Computed values

Calculations on a substitutional nitrogen impurity (N_O) in amorphous InGaZnO4 prepared by melt quenching at 270 K/ps (where the host O had one 1.93 Å bond to Zn and two bonds to In of 2.06 and 2.13 Å) with DFT (r2SCAN) (remark: a learned potential made the glass; not checked against measurements, and a related check on crystals missed; one site in one model) yield a reaction energy of filling the O vacancy (negative if favourable) (from ½N2, charge 0 when empty and -1 when filled, Fermi level at the conduction band minimum) of 1.48 eV and a reaction energy of filling the O vacancy (negative if favourable) (from ½N2, charge +2 when empty and -1 when filled, Fermi level at the conduction band minimum) of 2.13 eV. Calculations on the band of the antisymmetric C-H stretch of CH3 bonded to Si (6 modes per cell) at the reacting site after the step O-H* + SiMe3(NMe2) → O-SiMe3* + HNMe2 on OH-functionalized 4H-SiC(0001) with one group per top-layer Si atom (cell area 1.0 nm²) with rev-vdW-DF2 (remark: an idealized termination; the product may have lower forms) yield a mean length of the stretching bonds of 1.102 Å. With r2SCAN with half a core hole, we obtain for an O atom (neighbours Zn at 1.87 Å (which has 4 O), Zn at 1.96 Å (4 O), In at 2.03 Å (5 O)) in a-InZnO (In:Zn = 1:3) (pristine, quenched model 3, 1 eV broadening, energies calibrated against the measured ZnO peak) (remark: such values missed their lab check; a learned potential made the glass) an onset of the O K-edge absorption (where the cross-section reaches 0.25 Mb) of 530.77 eV, a centroid of the O K-edge absorption (over 528 to 548 eV) of 538.81 eV, a peak energy of the O K-edge absorption (1st of 4 peaks) of 533.9 eV, a peak energy of the O K-edge absorption (2nd of 4 peaks) of 537.2 eV, a peak energy of the O K-edge absorption (3rd of 4 peaks) of 541.5 eV and a peak energy of the O K-edge absorption (4th of 4 peaks) of 545.5 eV. Calculations on an ordered monolayer of the thiol C11H24OS (R-SH → RS* + ½ H2, R = 11-hydroxyundecyl) on clean TiN(100) with rev-vdW-DF2 (remark: this kind of calculation missed its lab check) yield a packing density with the lowest energy per molecule (out of 3.2, 3.74 and 4.48) of 4.48 molecules/nm².